Calculations on PtBa6S5 (space group C2/m, monoclinic) (T/K = 300) with r2SCAN+rVV10 yield a cubic forces at classical thermal displacements percent of harmonic of 20 and a four phonon percent of heat carrying phonons scattering of 6.

With HSE06 with spin–orbit coupling, we obtain for holes in Ba3Ti2O7 (space group Fmm2) a Seebeck coefficient at 300 K (doping 1e+18 per cm³) of 785 μV/K, a Seebeck coefficient at 300 K (doping 1e+19 per cm³) of 587 μV/K, a Seebeck coefficient at 300 K (doping 1e+20 per cm³) of 389 μV/K and a Seebeck coefficient at 300 K (doping 1e+21 per cm³) of 192 μV/K.

With r2SCAN+rVV10, we obtain for Sn2InBr5 (space group I4/mcm, tetragonal) a formation energy of -0.81 eV per atom.

Calculations on Cu2SrF8 (space group C2/m, monoclinic) with r2SCAN+rVV10 and r2SCAN yield an electron Frohlich coupling of 7.24 and a mean longitudinal polar phonon of 32 meV.

With DFT-r2SCAN, we obtain for AlZr3C2 MAX phase (T/K = 600) (remark: metallic, and in good metals electrons carry most of the heat; by r2SCAN, their part is 23 W/(m K) at 300 K; the lattice part leaves out scattering by electrons, so may be too high) a lattice thermal conductivity (a) of 4.9 W/(m K), a lattice thermal conductivity (b) of 4.9 W/(m K) and a lattice thermal conductivity (c) of 2.6 W/(m K).

With r2SCAN and HSE06, we obtain for CuBaTeO6 (space group P312, trigonal) an elastic constant (C11) of 179 GPa, an elastic constant (C12) of 80.1 GPa, an elastic constant (C13) of 54.5 GPa, an elastic constant (C33) of 120 GPa, an elastic constant (C44) of 33.8 GPa and an elastic constant (C15) of -17.5 GPa.

Calculations on Li4NCl (space group R-3m, rhombohedral) with DFT-r2SCAN yield an electronic permittivity of 3.68, an ionic permittivity of 5.28, a refractive index of 1.92, a birefringence of 0.010, a reflectance below the gap of 0.099 and an electronic polarisability of 8.42 Å³ per formula unit.

Calculations on TaCu3TeS3 (space group R3m, rhombohedral) (T/K = 600) with DFT-r2SCAN yield a frequency below which heat is carried (50%) of 41 cm-1 and a frequency below which heat is carried (90%) of 61 cm-1.